amorphous ternary oxide containing indium and gallium in a mole ratio of 1 to 2, Ga atom (bonded to 5 O at 1.83 to 2.11 Å), defect-free, quenched sample 6 by r2SCAN with semicore states (remark: such values missed their lab check; a learned potential made the glass) => quadrupole coupling C_Q of ⁷¹Ga -28.0 MHz
amorphous ternary oxide containing gallium and zinc in a mole ratio of 2 to 1, Ga atom (bonded to 5 O at 1.84 to 2.00 Å), defect-free, quenched sample 8 by LAK on r2SCAN geometries (remark: such values missed their lab check; a learned potential made the glass) => quadrupole coupling C_Q of ⁷¹Ga 15.0 MHz
amorphous Ga-Zn oxide (Ga:Zn = 1:5), Ga atom (bonded to 4 O; 3.73 Å from the defect) at interstitial H (charge -1; as H on metal; nearest metals Zn at 1.7 Å, Zn at 1.8 Å, Zn at 2.8 Å, Zn at 3.3 Å and Zn at 3.4 Å) by HSE06 on r2SCAN geometries (remark: such values missed their lab check; a learned potential made the glass; usually not the lowest form at this charge; the sign means little, as η is near 1) => quadrupole coupling C_Q of ⁷¹Ga -10.3 MHz
amorphous Ga2O3, Ga atom (bonded to 5 O; 3.94 Å from the defect) at an O vacancy holding two H (charge +2; as one H on metal and a hydroxyl; the missing O was bonded to 3 Ga; nearest metals Ga at 1.9 Å, Ga at 2.3 Å, Ga at 2.5 Å, Ga at 2.7 Å and Ga at 2.9 Å) by HSE06 on r2SCAN geometries (remark: such values missed their lab check; a learned potential made the glass) => quadrupole coupling C_Q of ⁷¹Ga -7.5 MHz
amorphous ternary oxide containing indium and gallium in a mole ratio of 1 to 5, Ga atom (with a share of the trapped electrons; neighbours O at 1.86, 1.89 and 1.91 Å; nearest metal Ga at 2.38 Å; 1.63 Å from the defect) at an O vacancy holding one H (charge -1; as H on metal; the missing O was bonded to 1 In and 2 Ga; nearest metals Ga at 1.4 Å, Ga at 1.6 Å, In at 2.4 Å, Ga at 2.8 Å and Ga at 3.4 Å) by LAK on r2SCAN geometries (remark: such values missed their lab check; a learned potential made the glass; metals trap two of the electrons, and in HSE06 such forms are almost never as stable as charge +1; the sign means little, as η is near 1) => quadrupole coupling C_Q of ⁷¹Ga -19.8 MHz, field-gradient asymmetry η 0.89
amorphous Ga-Zn oxide (Ga:Zn = 1:1), Ga atom (neighbours O at 1.82, 1.93 and 1.94 Å; H at 1.54 Å; nearest metal Zn at 3.09 Å; 1.54 Å from the defect) at an O vacancy holding one H (charge +1; as H on metal; the missing O was bonded to 2 Ga and 1 Zn; nearest metals Ga at 1.8 Å, Ga at 2.7 Å, Zn at 3.0 Å, Zn at 3.5 Å and Ga at 3.6 Å) by r²SCAN (remark: such values missed their lab check; a learned potential made the glass) => quadrupole coupling C_Q of ⁷¹Ga -30.6 MHz, field-gradient asymmetry η 0.30
amorphous In-Ga-Zn oxide (In:Ga:Zn = 2:3:1), Ga atom (bonded to 5 O; to 4 O without the defect; 2.47 Å from the defect) at interstitial H (charge +1; as a hydroxyl; nearest metals Ga at 2.4 Å, Ga at 2.5 Å, Ga at 2.9 Å, Ga at 2.9 Å and In at 3.4 Å) by HSE06 on r2SCAN geometries (remark: such values missed their lab check; a learned potential made the glass) => quadrupole coupling C_Q of ⁷¹Ga 10.8 MHz
amorphous Ga-Zn oxide (Ga:Zn = 5:1), Ga atom (bonded to 4 O; 2.81 Å from the defect) at interstitial H (charge +1; as a hydroxyl; nearest metals Ga at 2.5 Å, Ga at 2.5 Å, Ga at 2.8 Å, Zn at 3.1 Å and Zn at 3.3 Å) by LAK on r2SCAN geometries (remark: such values missed their lab check; a learned potential made the glass) => quadrupole coupling C_Q of ⁷¹Ga -7.3 MHz
amorphous In-Ga-Zn-O (In:Ga:Zn = 3:1:1), Ga atom (bonded to 5 O; 3.75 Å from the defect) at interstitial H (charge -1; as H on metal; nearest metals Zn at 1.6 Å, Ga at 1.8 Å, In at 3.1 Å, In at 3.3 Å and In at 3.3 Å) by r²SCAN (remark: such values missed their lab check; a learned potential made the glass; usually not the lowest form at this charge) => quadrupole coupling C_Q of ⁷¹Ga -20.2 MHz, field-gradient asymmetry η 0.24
amorphous In-Ga-Zn-O (In:Ga:Zn = 1:4:1), Ga atom (bonded to 5 O; to 6 O without the defect; 2.40 Å from the defect) at an O vacancy (charge +2; the missing O was bonded to 1 In, 2 Ga and 1 Zn; nearest metals Ga at 1.9 Å, Zn at 2.2 Å, In at 2.3 Å, Ga at 2.4 Å and Ga at 3.5 Å) by r²SCAN (remark: such values missed their lab check; a learned potential made the glass; includes a lasting rearrangement of the glass) => quadrupole coupling C_Q of ⁷¹Ga 16.1 MHz, field-gradient asymmetry η 0.76
amorphous ternary oxide containing gallium and zinc in a mole ratio of 1 to 2, Ga atom (bonded to 5 O; 3.39 Å from the defect) at an O vacancy holding two H (charge 0; as two H on metals; the missing O was bonded to 2 Ga and 1 Zn; nearest metals Zn at 1.7 Å, Ga at 2.3 Å, Ga at 2.3 Å, Zn at 3.4 Å and Ga at 3.4 Å) by r²SCAN (remark: such values missed their lab check; a learned potential made the glass) => quadrupole coupling C_Q of ⁷¹Ga -16.9 MHz, field-gradient asymmetry η 0.38
amorphous In-Ga-Zn-O (In:Ga:Zn = 3:2:1), Ga atom (with a share of the trapped electrons; neighbours O at 1.81, 1.88 and 1.89 Å; nearest metal Zn at 2.70 Å; 3.35 Å from the defect) at interstitial H (charge -1; as a hydroxyl; nearest metals Zn at 2.2 Å, Zn at 2.4 Å, Zn at 2.5 Å, In at 3.0 Å and In at 3.1 Å) by LAK on r2SCAN geometries (remark: such values missed their lab check; a learned potential made the glass; the structure isn't a minimum in HSE06; it may ionize in a larger cell; metals trap two of the electrons, and in HSE06 such forms are almost never as stable as charge +1) => quadrupole coupling C_Q of ⁷¹Ga 16.5 MHz, field-gradient asymmetry η 0.24
amorphous In-Ga oxide (In:Ga = 1:1), Ga atom (bonded to 4 O; 2.80 Å from the defect) at an O vacancy (charge +2; the missing O was bonded to 1 In and 2 Ga; nearest metals In at 2.2 Å, Ga at 2.4 Å, Ga at 2.8 Å, In at 2.9 Å and In at 3.4 Å) by r²SCAN (remark: such values missed their lab check; a learned potential made the glass; includes a lasting rearrangement of the glass) => quadrupole coupling C_Q of ⁷¹Ga 19.6 MHz, field-gradient asymmetry η 0.82
amorphous InGaZnO4 (cooled at 3 K/ps), Ga atom (bonded to 4 O; 3.71 Å from the defect) at an O vacancy holding one H (charge +1; as H on metal; the missing O was bonded to 1 In, 1 Ga and 1 Zn; nearest metals Ga at 1.9 Å, Zn at 1.9 Å, In at 2.2 Å, Ga at 3.5 Å and Ga at 3.5 Å) by LAK on r2SCAN geometries (remark: such values missed their lab check; a learned potential made the glass) => quadrupole coupling C_Q of ⁷¹Ga -24.9 MHz
amorphous In-Ga-Zn-O (In:Ga:Zn = 1:2:1), Ga atom (bonded to 4 O; 3.11 Å from the defect) (the higher in coupling of 2 such) at interstitial H (charge -1; as H on metal; nearest metals In at 1.7 Å, Ga at 2.5 Å, Ga at 3.1 Å, Ga at 3.1 Å and In at 3.2 Å) by r²SCAN (remark: such values missed their lab check; a learned potential made the glass; usually not the lowest form at this charge) => quadrupole coupling C_Q of ⁷¹Ga 18.3 MHz, field-gradient asymmetry η 0.24